DFT results

Q: What does LDA give for K2AgAuSeS (space group Cm)?
A: The formation energy from the elements is -0.72 eV atom⁻¹.

Q: What does PBEsol give for ordered AlSb₀.₇₅P₀.₂₅ (space group Imma)?
A: The formation energy from the elements is -0.12 eV atom⁻¹.

Task: estimate the BLYP result for Au₂RhSc (space group I4̄m2) (remark: doubtful: it includes the strain energy of another functional's geometry).
Answer: formation energy from the elements -0.61 eV atom⁻¹

Task: estimate the LDA result for a freestanding sheet of RhAg₂Cl₆ (space group R3̄) (1 monolayer) (remark: doubtful: it includes the strain energy of another functional's geometry).
Answer: formation energy from the elements -0.63 eV atom⁻¹

Task: estimate the HSE06 result for ordered In₀.₅Ga₀.₅As₀.₆₂₅Sb₀.₃₇₅ (space group Amm2).
Answer: formation energy from the elements -0.30 eV atom⁻¹

Task: estimate the r2SCAN result for Sr5Sb4O15 (space group P-3m1).
Answer: formation energy from the elements -2.35 eV atom⁻¹

Task: estimate the rVV10 result for a freestanding sheet of CdPSe₂S (space group C2/m) (1 monolayer).
Answer: formation energy from the elements -0.28 eV atom⁻¹

Task: estimate the HSE06 result for Mo₂Ta₈NbTi (space group P1̄).
Answer: formation energy from the elements -0.07 eV atom⁻¹

Q: What does AM05 give for InZrSb₂ (space group Amm2) (remark: doubtful: it includes the strain energy of another functional's geometry)?
A: The formation energy from the elements is -0.37 eV atom⁻¹.

Q: What does PBEsol give for BaCuAuP4 (space group Fdd2)?
A: The formation energy from the elements is -0.39 eV atom⁻¹.

Q: What does vdW-DF3-opt1 give for PtPd2Te3Se3 (space group R3) (remark: doubtful: it includes the strain energy of another functional's geometry)?
A: The formation energy from the elements is -0.32 eV atom⁻¹.

Q: What does r2SCAN give for W₅Ti₂C₃N₄ (space group P3m1)?
A: The formation energy from the elements is -0.58 eV atom⁻¹.

Q: What does MACE-MPA-0 (machine-learned potential) give for NiMnSe₃ (space group R3̄) (remark: not the ground state)?
A: The formation energy from the elements is -0.38 eV atom⁻¹.

Task: estimate the r2SCAN result for PbO₂ (space group Pnnm).
Answer: formation energy from the elements -0.97 eV atom⁻¹
When PbO2 (P42/mnm) is measured, the formation enthalpy is -276.65 kJ/mol (298 K).

Task: estimate the PBEsol result for ordered Hf₀.₅Zr₀.₂₅Ti₀.₂₅N (space group C2/m).
Answer: formation energy from the elements -1.95 eV atom⁻¹

Task: estimate the HSE06 result for ZnAgCr₄Te₅Se₃ (space group Cm) (remark: doubtful: it includes the strain energy of another functional's geometry).
Answer: formation energy from the elements -0.58 eV atom⁻¹